Computed values

Calculations on BaAg2SnS4 (space group #23) with r2SCAN+SOC (remark: The undoped crystal's own electrons and holes change the coefficient by 10 μV/K or more up to 10¹⁸ per cm³ at 900 K, and the second set's often at heavier doping and lower temperature too. Those values hang on the gap, and on giving electrons and holes the same relaxation time. r2SCAN usually makes a gap too narrow. HSE06 gives these bands a gap of 1.38 eV) yield an intrinsic carrier density at 600 K of 7.6e+15 per cm³ and an intrinsic carrier density at 900 K of 2.1e+17 per cm³. With r2SCAN+SOC, we obtain for CdZnTe2 (space group #122) an intrinsic carrier density at 900 K of 8e+15 per cm³. With r2SCAN+SOC, we obtain for HgGeSe (space group #156) (remark: The undoped crystal's own electrons and holes change the coefficient by 10 μV/K or more up to 10¹⁹ per cm³ at 300 K, up to 10²⁰ at 600 K and up to 10²⁰ at 900 K, and the second set's often at heavier doping and lower temperature too. Those values, of which some even have their sign reversed, hang on the gap, and on giving electrons and holes the same relaxation time. r2SCAN usually makes a gap too narrow. HSE06 gives these bands a gap of 0.20 eV) an intrinsic carrier density at room temperature of 2.2e+18 per cm³, an intrinsic carrier density at 600 K of 1.5e+19 per cm³ and an intrinsic carrier density at 900 K of 3.9e+19 per cm³. With HSE06 hybrid DFT, we obtain for PrAuSn (space group #186) an intrinsic carrier density at room temperature of 1.7e+20 per cm³, an intrinsic carrier density at 600 K of 2.1e+20 per cm³ and an intrinsic carrier density at 900 K of 2.5e+20 per cm³. With HSE06+SOC, we obtain for Ca6Sn2NF (space group #225) an intrinsic carrier density at room temperature of 2.3e+14 per cm³, an intrinsic carrier density at 600 K of 1.1e+17 per cm³ and an intrinsic carrier density at 900 K of 1.2e+18 per cm³. With r2SCAN+SOC, we obtain for MgHgS2 (space group #115) an intrinsic carrier density at 900 K of 4.6e+15 per cm³. Calculations on K2Sn2S5 (space group #15) with r2SCAN+SOC yield an intrinsic carrier density at 900 K of 1.7e+15 per cm³. With HSE06+SOC, we obtain for CaY2Te4 (space group P2/m) an intrinsic carrier density at 600 K of 4.3e+15 per cm³ and an intrinsic carrier density at 900 K of 1.8e+17 per cm³. Calculations on OsPS (space group P21/c) with HSE06+SOC yield an intrinsic carrier density at 900 K of 2.4e+16 per cm³. With HSE06+SOC, we obtain for OsSi2 (space group #12) an intrinsic carrier density at room temperature of 4.3e+17 per cm³, an intrinsic carrier density at 600 K of 1.2e+19 per cm³ and an intrinsic carrier density at 900 K of 4.4e+19 per cm³. With HSE06+SOC, we obtain for Ba2ZnSbN (space group P21/m) an intrinsic carrier density at 600 K of 9.1e+15 per cm³ and an intrinsic carrier density at 900 K of 3.7e+17 per cm³. With r2SCAN+SOC, we obtain for half-Heusler FeTiTe (remark: The undoped crystal's own electrons and holes change the coefficient by 10 μV/K or more up to 10¹⁸ per cm³ at 900 K, and the second set's often at heavier doping and lower temperature too. Those values hang on the gap, and on giving electrons and holes the same relaxation time. r2SCAN usually makes a gap too narrow) an intrinsic carrier density at 900 K of 2.6e+17 per cm³. Calculations on AuBr (space group P42/ncm) with r2SCAN+SOC yield an intrinsic carrier density at 900 K of 3.9e+15 per cm³. With HSE06+SOC, we obtain for orthorhombic Sb2Se3 an intrinsic carrier density at 900 K of 6e+16 per cm³. With r2SCAN+SOC, we obtain for BaAgF5 (space group #2) (remark: The undoped crystal's own electrons and holes change the coefficient by 10 μV/K or more up to 10¹⁸ per cm³ at 900 K, and the second set's often at heavier doping and lower temperature too. Those values hang on the gap, and on giving electrons and holes the same relaxation time. r2SCAN usually makes a gap too narrow. HSE06 gives these bands a gap of 2.98 eV) an intrinsic carrier density at 900 K of 3.6e+17 per cm³. Calculations on Ag3NbS4 (space group #215) with r2SCAN+SOC yield an intrinsic carrier density at 900 K of 4.6e+15 per cm³.